- single Rh atom on freestanding pristine monolayer 1H-MoS₂, activated state for permeation through the membrane: r2SCAN+rVV10 atom-to-midplane distance of the sheet 0.64 Å, Rh Bader charge 0.12 e, Hirshfeld moment on Rh 0.32 μ_B, total magnetic moment 1 μ_B, minimum Rh–S distance 2.26 Å, minimum Rh–Mo distance 2.44 Å
- amorphous InGaZnO4 (cooled at 270 K/ps), O atom (neighbours Zn at 1.92 Å (which has 4 O), Zn at 1.97 Å (5 O), Zn at 2.07 Å (5 O), In at 2.13 Å (5 O); 2.47 Å from the defect) at interstitial H (charge 0; as H on metal; nearest metals Zn at 1.8 Å, Ga at 2.0 Å, Zn at 2.7 Å, In at 3.1 Å and Ga at 3.1 Å): HSE06 on r2SCAN geometries (remark: a learned potential made the glass; the structure isn't a minimum in HSE06; this form is never the stable one in HSE06) s contribution to the local spin moment in the PAW sphere 0.003 electrons, p-orbital spin population in the atom's PAW sphere 0.066 electrons
- chromium-doped Hf₀.₅Zr₀.₅O₂ in the polar Pca2_1 phase, Cr on 6.25% of cation sites with compensating V_O on 1.56% of O sites, no applied stress, one SQS realization with cell contents Hf₁₅Zr₁₅Cr₂O₆₃: DFT-LDA (remark: not checked against measurements) unit-cell parameter a 5.185 Å, cell parameter b 4.986 Å, unit-cell parameter c 4.998 Å
- wurtzite gallium nitride [P6₃mc, no. 186], nitrogen interstitial paired with phosphorus incorporated on the nitrogen sublattice (Nᵢ–P(N)), charge-state-specific ground-state geometry: DD-r2SCAN (remark: not checked against measurements) (0/-) defect level above the top of the valence band 3.14 eV, pressure coefficient of ε(0/-1) − EV 6 meV/GPa, linear pressure coefficient of E_CBM − ε(0/-1) 32 meV/GPa
- bare Ru(0001) slab, reaction Hf(NMe2)4 → C8H23HfN4* + H* (by C-H scission; Hf(NMe2)4 = tetrakis(dimethylamido)hafnium) at a full inhibitor layer of 1,2,4-triazole (bound by triazole → C2H3N3*; 3.8 per nm²), less one molecule per cell,, cell footprint 1.57 nm²: optB88-vdW//r2SCAN+rVV10 (remark: not checked against measurements) E(adsorbed products) − E(separated reactants) -1.24 eV
- S impurity in a Σ3(110) twist boundary of BCC Mo, replacing Mo, 2.37 solute atoms per nm²: LAK + Landauer transport (remark: the same calculation in r2SCAN missed its lab check on pure metals' clean boundaries; the solute changed the boundary's structure; may not be converged) increase in resistance-area product over the clean boundary 0.166 fΩ m², resistance-area product 0.957 fΩ m², average probability of electron reflection 51.6 %, G/A (Landauer) 0.5386 ×10¹⁵ S/m²
- two-atom system of uncharged Mg and Nb in free space, lowest electronic state found, relative to the separated-atom limit: scalar-relativistic MP2 (remark: not checked against measurements; less sure, as one determinant describes the pair poorly) V(r = 0.6 Å) 552.6 eV, V(r = 0.7 Å) 328.2 eV, V(r = 0.8 Å) 210.3 eV
- monoclinic gallium oxide, gallium vacancy (VGa), charge -2, spin 1/2, on the Ga site with 4 O at a mean 1.84 Å, about Cs symmetry, nucleus: Ga with 4 O at 1.82 to 1.87 Å, 3.26 Å from the atom with the most spin, mean of 2 alike: DD-PBE0 on HSE06 geometries (remark: the state is in doubt) CQ(⁶⁹Ga) 15.1 MHz, Voronoi atomic spin population ρ -0.001 electrons
- reaction Rh(MeCp)(chd)* → Rh(MeCp)* + chd* on Rh(211), chd: 1,3-cyclohexadiene: rev-vdW-DF2 (remark: this method puts whole depositions too far uphill) reaction energy for separately adsorbed reactants and products -2.14 eV
- the hcp Ru(0001) / about 10 Å of melt-quenched Ti2ON / hcp Ru(0001) junction, the lowest in energy of 3 small samples, listed from the bottom up, close-packed rows parallel: r²SCAN (remark: this method missed its lab check; a learned potential made the glass; the film is partly ordered) lowest unrelaxed work of separation among the cuts 3.68 J m⁻², work of separation with relaxation, at the weakest rigid cut 1.73 J m⁻², rigid W_sep between the lower Ru and the Ti₂ON 4.75 J m⁻², rigid work of separation between the Ti₂ON and the upper Ru 4.57 J m⁻²
- 5-layer stack of WS2 in AbA BaB CbC BaB AbA stacking, sites labeled bottom to top, uppercase for anions and lowercase for cations: optB86b-vdW (remark: not checked against measurements) difference in mean electrostatic potential at the atomic sites (layer 2 minus layer 1, counted from the bottom) 7.9 mV, difference in mean electrostatic potential at the atomic sites (layer 3 minus layer 2, counted from the bottom) 57.4 mV, difference in mean electrostatic potential at the atomic sites (layer 4 minus layer 3, counted from the bottom) -57.4 mV, difference in mean electrostatic potential at the atomic sites (layer 5 minus layer 4, counted from the bottom) -7.9 mV
- low quartz (silica), boron incorporated on the silicon sublattice (BSi), charge +1, spin 1, about C2 symmetry, nucleus: Si with 4 O at 1.60 to 1.63 Å, 3.87 Å from the atom with the most spin, mean of 2 alike: HSE (remark: a lower, rearranged state exists; HSE06, which gave the structure, may spread the hole too far) Voronoi atomic spin population ρ 0.000 electrons, p-orbital spin population in the atom's PAW sphere -0.001 electrons
- porous OSG (SiCOH) with CH3/Si = 2/3 (Si₂₇C₁₈O₄₅H₅₄ cell), one HCl molecule, solute at rest in its lowest-energy site in one amorphous cell, centred 2.9 Å from the nearest atom of the solute-free host, minimum solute–host separation r(H–O) = 1.89 Å: r2SCAN+rVV10 (remark: the glass is a bond-switching model) guest harm. vib. freq. (highest, glass fixed) 2670 cm^-1, rigid-host harmonic frequency ω of guest mode 2 (in descending order of frequency) 500 cm^-1, guest harm. vib. freq. (3rd highest, glass fixed) 390 cm^-1, 4th largest harmonic wavenumber of the guest species with the host immobilized 100 cm^-1, 5th largest harmonic wavenumber of the guest species with the host immobilized 50 cm^-1, 6th largest harmonic wavenumber of the guest species with the host immobilized 30 cm^-1
- gas-phase ion-pair dissociation e⁻ + SiClI₂ → SiClI⁺ + I⁻ + e⁻: ωB97M-V//ωB97X-D3(BJ) (remark: not checked against measurements) thermodynamic threshold (T = 0 K) 7.49 eV
- wurtzite zinc oxide [P6₃mc, no. 186], oxygen vacancy paired with nitrogen incorporated on the oxygen sublattice (VO–NO), defect charge of -1: r²SCAN Bader atomic charge at a single Zn site (distance to defect centre: 1.1 Å) 0.96 e, Bader atomic charge at a single Zn site (distance to defect centre: 1.9 Å) 0.99 e, Zn Bader charge (mean of 2 atoms, 2.5 Å from defect centre) 1.20 e, O Bader charge (mean of 2 atoms, 2.8 Å from defect centre) -1.28 e, Zn Bader charge (mean of 2 atoms, 2.9 Å from defect centre) 0.90 e, Bader atomic charge at a single Zn site (distance to defect centre: 3.3 Å) 1.20 e
- Nb (110) surface, no adsorbates, etch step CH3Cl(g) → CH3 (on 3 Nb) + Cl (on 3 Nb) (CH3Cl breaking its C-Cl bond), simulation cell with a 1.23 nm² cross-section parallel to the surface: r2SCAN+rVV10 (remark: a structure isn't fully relaxed) net Bader charge on the reacting Nb atom at the saddle point 0.09 e, net Bader charge on the reacting C atom at the saddle point -0.04 e, net Bader charge on the reacting Cl atom at the saddle point -0.60 e
- α-alumina [R3̄c, no. 167], hydrogen at an interstitial site paired with silicon incorporated on the aluminum sublattice (Hᵢ–Si(Al)), charge-state-specific ground-state geometry: r²SCAN (remark: the supercell may bias an open shell's anisotropy; not checked against measurements) slope of defect formation energy vs. (001) biaxial tensile strain, charge state -1, Fermi level at VBM -362 meV/%, dE_f/dε (uniaxial stress ∥ [100], tensile ε > 0, q = -1, EF = E_VBM) -128 meV/%
- the gas-phase dissociative electron attachment e⁻ + SiOCl2 → SiOCl⁻ + Cl: CCSD(T)//ωB97X-D3(BJ) (remark: not checked against measurements) thermodynamic threshold (T = 0 K) 1.14 eV
- two-atom system of uncharged Ni and Mo in free space, head-on approach along the lowest potential curve found, at the stated c.m. energy: scalar-relativistic LDA (remark: not checked against measurements) distance of closest approach r0 at E = 1000 eV 0.601 Å, distance of closest approach r0 at E = 3000 eV 0.4235 Å
- bare W(110), reaction Si(OH)(OtBu)3 → Si(OtBu)3* + OH* (Si(OH)(OtBu)3 = tris(tert-butoxy)(hydroxy)silane), 1.13 nm² cell, gas at 10 Pa: transition-state theory on optB88-vdW//r2SCAN+rVV10 (remark: r2SCAN+rVV10 missed its lab check on sticking probabilities; crowded by its periodic images; the adsorbed molecule has a nearly broken bond; the product can fall back, so it assumes a further step that takes 1 s; the saddle may be that of another motion) log10 of the net rate per site in s⁻¹ at 150 °C, for this reaction in the absence of competing ones 4.2, log10 of the net rate per site in s⁻¹ at 250 °C, for this reaction in the absence of competing ones 4.1, log10 of the net rate per site in s⁻¹ at 350 °C, for this reaction in the absence of competing ones 1.6, log10 of the net rate per site in s⁻¹ at 450 °C, for this reaction in the absence of competing ones -0.9
- zinc blende boron nitride, carbon incorporated on the boron sublattice (CB), charge-state-specific ground-state geometry: r²SCAN (remark: not checked against measurements) lowest diagonal component of the elastic dipole tensor in its principal axes, for charge state -1 and a Fermi level at the valence band edge (positive if it swells the crystal) -0.6 eV, intermediate principal value of the elastic dipole tensor (positive = expansive) for charge state -1, Fermi level at the VBM 6.9 eV, largest principal value of the elastic dipole tensor in charge state -1 with the Fermi level at the VBM (positive for lattice expansion) 20.0 eV
- the reaction NbCl3* → NbCl2* + Cl* on Si-terminated NbSi2(10-12): RPBE//rev-vdW-DF2 (remark: the surface itself rearranges) forward barrier Ea,fwd, referenced to the adsorbed reactant 0.41 eV
- carbon [Fd3̄m, no. 227], hydrogen at an interstitial site paired with a carbon interstitial (Hᵢ–Cᵢ), charge 0, spin 1/2, about Cs symmetry, nucleus: C with 4 C at 1.41 to 1.58 Å, 1.41 Å from the atom with the most spin: r2SCAN on HSE06 geometries Voronoi atomic spin population ρ -0.007 electrons
- SiO2 on Si0.75Ge0.25(001) strained to Si, Si atom (bonded to 4 Si at 2.33 to 2.36 Å; 2.1 Å into the Si0.75Ge0.25 from the interface) in a stack: HSE06 ΔSCF (remark: atoms' shifts narrowly missed their lab check; one small model of the interface; the alloy is an ordered stand-in; the frozen core made Si's shifts 12% too large in test molecules) EB − ⟨EB⟩ for Si 2p (average taken inside the Si₀.₇₅Ge₀.₂₅) -0.30 eV